Crystal, Symmetry, System, Method, Remark, Result
alpha-Al₂O₃, No. 167, "substitutional Li on the Al site, total spin moment of 0 μB in the 0 charge state and 1 μB in the -1 charge state", DD-r²SCAN, a lower electronic state was found; such values missed their lab check, "relaxation energy (charge 0, from the geometry of charge -1) 2.82 eV; relaxation energy (charge -1, from the geometry of charge 0) 5.84 eV"
reaction HCOOH* → HCO* + OH* on Ru(10-15) precovered with 1.2 dmpd per nm², -, "1.69 nm² cell, dmpd: 2,4-dimethylpentadienyl", optB88-vdW//rev-vdW-DF2, the same calculation in rev-vdW-DF2 missed its lab check on clean surfaces' barriers; the clean surface's cell may differ in width, "energy of the transition state less that on the clean surface, both relative to the gas -0.03 eV"
monoclinic (P21/c) ZrO2 with Y on 6.25% of the cation sites and V on 6.25% of the cation sites, -, "stress-free, one quasi-random Zr28Y2V2O64 cell", r²SCAN+rVV10, -, effective coordination number of O 3.2; mean bond length of O 2.106 Å
O-vacancy defect near the interface between SiO₂ and Ge(001), -, "2.8 Å into the amorphous SiO2 from interface 2, at a site bonded to 2 Si, Fermi level at the VBM of Ge, against O2 molecules", HISS, one site in one model; not converged with the cell's size; not checked against measurements, formation energy (charge +2) 7.62 eV
TiN, No. 225, "ordered Fe-for-Ti substitution (1 per 8 Ti sites), neutral Ti7FeN8 cell of symmetry Fm-3m, in tension along [100], other stresses relaxed", DFT (r2SCAN), -, volume change (at 15% tensile strain) 9.9 %; volume change (at 17.5% tensile strain) 11.6 %; volume change (at 20% tensile strain) 13.3 %
α-cristobalite SiO₂(101) with OSiMe3 and OH coverages of 2.4 and 2.4 nm⁻², -, "C atom (in a molecule with no bond to the surface; bonded to 2 H, O and C) of intact adsorbed BuOH, surface concentration Γ = 0.61 nm⁻²", r²SCAN ΔSCF on r²SCAN+rVV10 geometries, not checked against measurements; one of several forms of this termination, "core-level C 1s binding-energy shift (relative to C bonded to 2 H, O and C in gaseous BuOH) -1.08 eV; initial-state part of the C 1s shift (relative to C bonded to 2 H, O and C in gaseous BuOH) -0.04 eV; final-state (screening) part of the C 1s shift (relative to C bonded to 2 H, O and C in gaseous BuOH) -1.04 eV"
GeSe₂ with an amorphous structure, -, "reaction Ge-Se + HBr → Ge-Br + H-Se of one molecule with one Ge-Se bond, one bond chosen for product stability, 2.44 Å long, coordination 2 Se at the attacked Ge and 2 Ge at the leaving Se, angle at that Se 94°", r²SCAN+rVV10, this method missed its lab check on reaction energies; a learned potential made the glass, "reaction energy (from the free gas and the empty glass, negative if favourable) -0.22 eV"
regular Al atom (as a self-trapping site) near the interface of amorphous Al2O3 on amorphous InGaZn4O7, -, "d = 3.7 Å from interface 2 into a-Al₂O₃, local coordination 4 × O", hybrid DFT (HSE06), one site in one model; shallow levels aren't counted, stable charge across the gap of amorphous InGaZn4O7 0.00 e
amorphous Ga-Zn oxide (Ga:Zn = 1:5), -, "O atom (bonded to 4 Zn; 3.96 Å from the defect) at interstitial H (charge -1; as a hydroxyl; nearest metals Ga at 2.4 Å, Zn at 2.6 Å, Zn at 2.7 Å, Zn at 2.8 Å and Zn at 2.8 Å)", HSE06 on r²SCAN geometries, "such values missed their lab check; a learned potential made the glass; metals trap two of the electrons, and in HSE06 such forms are almost never as stable as charge +1; includes a lasting rearrangement of the glass", quadrupole coupling C_Q of ¹⁷O 1.90 MHz
Ir(111) (clean surface), -, "surface Ir atom (bonded to 9 Ir, and to O of the adsorbate; 0.1 Å above the adsorbate-free surface's top heavy atom) beside intact adsorbed SiMe3(OH), surface concentration Γ = 0.98 nm⁻²", RPBE ΔSCF on r²SCAN+rVV10 geometries, "its lab check passed, but had no case like this", "core-level Ir 4f7/2 binding energy (from the Fermi level, calibrated to one measured line) 60.63 eV; core-level Ir 4f7/2 binding-energy shift (relative to the substrate's own line) -0.18 eV"
unmodified copper (100), -, "ordered monolayer of the carboxylic acid C7HF5O2 (R-COOH → RCOO* + ½ H2, R = pentafluorophenyl), 3.94 molecules/nm², 2 per cell", rev-vdW-DF2, this kind of calculation missed its lab check; such changes were mostly too negative, change in work function on coating 0.57 eV
monoclinic HfO2, P21/c, "N on O's site next to S on O's site, in its lowest form at each charge", DFT (r2SCAN), not checked against measurements, "lowest principal value of the elastic dipole (positive if it expands the crystal) (charge -1, Fermi level at the valence band top) 0.0 eV; middle principal value of the elastic dipole (positive if it expands the crystal) (charge -1, Fermi level at the valence band top) 11.9 eV; highest principal value of the elastic dipole (positive if it expands the crystal) (charge -1, Fermi level at the valence band top) 24.3 eV"
"thermal ALD of Pt on Pt(111) from Pt(CH2CHCH2)2, then NH3", -, "doses: 10 Pa for 2 s then 100 Pa for 10 s, with 5 s purges", a mean-field microkinetic model on rev-vdW-DF2 (worse than guessing on published processes), "this model missed its lab check; the precursor already loosens a ligand as it lands; the model has no sink for the precursor's carbon, so any that stays limits growth; self-limited growth, with solid C favoured; growth that counts as self-limited may still rise with the dose", net Pt growth per cycle (300 °C) 8.4 atoms/nm²
the aqueous cleavage of the Si-O bond of Si(CH3)(OH)2-OSiH3 (a cluster model of a low-k organosilicate) by F⁻, -, "no further explicit waters, etchant at 1 mol/L, associative path", ωB97M-V/SMD//B3LYP-D4, this method missed its lab check; the change with temperature is unreliable; with so few waters the barrier may be far off, "Gibbs energy barrier at 80 °C (largest rise from the reactants or any minimum reached first) 34.6 kJ/mol; log10 of the Eyring rate per bond in s⁻¹ (80 °C, 1 mol/L of etchant) 7.7"
single tungsten adatom supported on monolayer PtS₂ in the 1T phase, -, -, r²SCAN+rVV10, "the adatom is metastable, as it's lower once it enters or rearranges the surface; the program warned about an electronic state", distance to the nearest S atom (at its lowest site) 2.29 Å; height above the clean surface's outermost atom (at its lowest site) 0.23 Å; Bader charge (at its lowest site) 1.51 e; magnitude of its Hirshfeld spin moment (at its lowest site) 1.21 μB
Co diffusion along the coincidence interface of Cu(001) with TiN(001), -, "matched at 13:9 surface cells, rotated by 33.7°, TiN strained by 1.5% and 1.5%", DFT (PBEsol), the same calculation in r2SCAN missed its lab check; an idealized interface; may depend on the cell's width, segregation energy from its most stable site in bulk Cu (negative if bound) -0.58 eV
cubic Y₂O₃, -, "Zr–Zr defect pair (Zr_{Y}–Zr_{Y}), lowest-energy configuration for each charge state", DFT (r2SCAN), the pair may not be bound; not checked against measurements, "lowest principal value of the elastic dipole (positive if it expands the crystal) (charge +2, Fermi level at the valence band top) -14.2 eV; middle principal value of the elastic dipole (positive if it expands the crystal) (charge +2, Fermi level at the valence band top) -12.6 eV; highest principal value of the elastic dipole (positive if it expands the crystal) (charge +2, Fermi level at the valence band top) -11.1 eV"
amorphous In-Zn oxide (In:Zn = 5:1), -, "O atom (neighbours Zn at 1.99 Å (which has 4 O), In at 2.10 Å (5 O), In at 2.20 Å (5 O), In at 2.38 Å (5 O); 3.97 Å from the defect) at an O vacancy (charge +2; the missing O was bonded to 4 In; nearest metals In at 2.2 Å, In at 2.2 Å, In at 2.4 Å, In at 2.4 Å and In at 3.0 Å), 1 eV broadening, energy scale calibrated to ZnO's measured peak", r²SCAN with a full core hole, such values missed their lab check; a learned potential made the glass, onset of the O K-edge absorption (where the cross-section reaches 0.25 Mb) 531.50 eV; centroid of the O K-edge absorption (over 528 to 548 eV) 538.14 eV; peak energy of the O K-edge absorption (1st of 2 peaks) 533.4 eV; peak energy of the O K-edge absorption (2nd of 2 peaks) 538.3 eV
single Sb adatom at a triangular-microfacet step edge (B step) on the (111) face of Ag, -, -, transition-state theory on PBEsol with r²SCAN+rVV10's prefactor, the same calculation in r2SCAN+rVV10 missed its lab check on barriers, rate per path of descending the step by a hop (25 °C) 5.4 s⁻¹; rate per path of descending the step by a hop (100 °C) 1100 s⁻¹; rate per path of descending the step by a hop (250 °C) 480000 s⁻¹; rate per path of descending the step by a hop (400 °C) 1.4e+07 s⁻¹
amorphous 10:1:1 indium-gallium-zinc oxide, -, "O atom (neighbours In at 2.06 Å (which has 5 O), In at 2.10 Å (5 O), In at 2.17 Å (5 O); 2.54 Å from the defect) at an O vacancy (charge 0; the missing O was bonded to 3 In and 1 Ga; nearest metals Ga at 1.5 Å, In at 2.2 Å, In at 2.2 Å, In at 2.8 Å and In at 3.6 Å)", r²SCAN with half a core hole, such values missed their lab check; a learned potential made the glass; the structure isn't a minimum in HSE06; includes a lasting rearrangement of the glass, shift of the onset of the O K-edge absorption (relative to the same atom without the defect) -0.05 eV; shift of the centroid of the O K-edge absorption (relative to the same atom without the defect) -0.34 eV
the aqueous oxidation of the Al-P bond of AlCl2(H2O)-PH2 (a cluster model of AlP) by Br2, -, "3 further explicit waters, etchant at 1 mol/L, multistep oxidation", LC-ωPBE-D3(BJ)/SMD//B3LYP-D4, this method missed its lab check; includes the metal's uptake of water; the metal may hold too few waters, "Gibbs energy of the reactant complex relative to the separated reactants (25 °C) -6.0 kJ/mol; Gibbs energy of the intermediate relative to the separated reactants (with the bond whole and no new group other than water on the metal after the oxidant has split, 25 °C) -257.4 kJ/mol; Gibbs energy of the second transition state relative to the separated reactants (Al-P breaks, 25 °C) -244.3 kJ/mol; Gibbs energy of the product complex relative to the separated reactants (25 °C) -268.5 kJ/mol"
zinc-blende InP, -, "P–Mg defect pair (P_{In}–Mg_{In}), charge 0, spin 1/2, about C1 symmetry, nucleus: In with 4 P at 2.55 to 2.60 Å, 6.38 Å from the atom with the most spin", r²SCAN on HSE06 geometries, "rough, as it's sensitive to the k-mesh; the isotropic part lacks core polarization; in a test radical the isotropic part was over 25% off the all-electron value", isotropic ¹¹⁵In hyperfine coupling a 78.6 MHz; axial ¹¹⁵In hyperfine coupling b (A∥ = a + 2b) 3.92 MHz
SiO₂ on the basal planes of 4H-SiC, -, C atom (bonded to 3 Si at 1.79 to 1.80 Å; 2.0 Å from the defect's centre; 5.9 Å into the 4H-SiC from the interface at the C face (000-1) of 4H-SiC) at a Si vacancy (charge -2; spin moment 2 μB; 3.8 Å into the 4H-SiC from the interface at the C face (000-1) of 4H-SiC) in a stack, PBEsol ΔSCF on HSE06 geometries, atoms' shifts narrowly missed their lab check; one small model of the interface; the mean of any spin-split line, core-level C 1s binding-energy shift (relative to the mean line inside the 4H-SiC without the defect) -2.39 eV
"Ge(100)-(2×1), with one Br on each dimer atom", -, "etch step Br2(g) → Br (on a further Ge) + Br (on the site's neighbour Ge and the site's own Ge), with the surface's Ge-Ge (the named bond) parted (the first reaction of Br2 near the Ge-Ge back bond of (*Ge)2(*GeBr)GeBr), 1.28 nm² cell", HSE06-D3(BJ)//r²SCAN+rVV10, "its k-points omit Γ, so the gap may be too wide", "calculated gap of the thin slab with its surface states (before the step) 1.64 eV; highest occupied level of the slab (before the step, relative to vacuum) -6.30 eV; lowest unoccupied level of the slab (before the step, relative to vacuum) -4.67 eV; calculated gap of the thin slab with its surface states (at the transition state) 1.01 eV; calculated gap of the thin slab with its surface states (with the products adsorbed) 1.54 eV"
wurtzite GaN, P63mc, "P on N's site next to interstitial N, charge -1, C1 symmetry", RPBE at r²SCAN's lattice, -, bond length P-N (at the defect) 1.698 Å
amorphous In-Ga-Zn oxide (In:Ga:Zn = 3:2:1), -, "In atom (bonded to 5 O at 2.06 to 2.16 Å), defect-free, quenched sample 6", DFT (r2SCAN), "such values missed their lab check, which had only other elements; a learned potential made the glass", quadrupole coupling C_Q of ¹¹⁵In 166 MHz; field-gradient asymmetry η 0.79
the transition state of the gas-phase abstraction Sc(N(CH3)2)3 + NH2 → Sc(CH3NCH2)(N(CH3)2)2 + NH3, -, doublet path, ωB97X-D3(BJ), -, C-H distance (breaking bond) 1.31 Å; C-H Mayer bond order (breaking bond) 0.62; N-H distance (forming bond) 1.48 Å; N-H Mayer bond order (forming bond) 0.29
orthorhombic TiSi₂, No. 63, "vacancy-assisted K migration, on the Si site, paired with a V_Si, axes a < c < b", DFT (r2SCAN), not checked against measurements, solute-vacancy binding energy (positive if they attract) 1.71 eV
wurtzite AlN, P63mc, "Si on Al's site next to Ti on Al's site, charge 0, spin 1, about C1 symmetry, nucleus: Ti with 4 N at 2.06 to 2.18 Å, part of the defect and with the most spin", PBEsol on HSE06 geometries, -, net spin on the atom (in its Voronoi cell) 1.426 electrons
hexagonal SiC, No. 186, "(10-14) cleavage, 4H structure, cleavage across a 0.16 Å interplanar gap, exposing silicon on one face and carbon on the other", DFT (r2SCAN), not checked against measurements, peak traction (in rigid separation) 74.7 GPa; opening at the peak traction 0.68 Å
IrCl₃ adsorbed on Si-terminated IrSi(011) (b < a < c) precovered with 8.3 I nm⁻², -, simulation cell of 1.57 nm² in the surface plane, RPBE//rev-vdW-DF2, "the same calculation in rev-vdW-DF2 missed its lab check on clean surfaces; the layer rearranges into a higher form than its reference, and a lower one may exist; it may split as it lands", adsorption energy (negative if bound) -0.12 eV
CO-precovered Mo(110) (10.7 CO per nm²) with adsorbed MoO₂F₂, -, simulation cell of 1.12 nm² in the surface plane, r²SCAN+rVV10//rev-vdW-DF2, the same calculation in rev-vdW-DF2 missed its lab check on clean surfaces, adsorption energy (negative if bound) -3.19 eV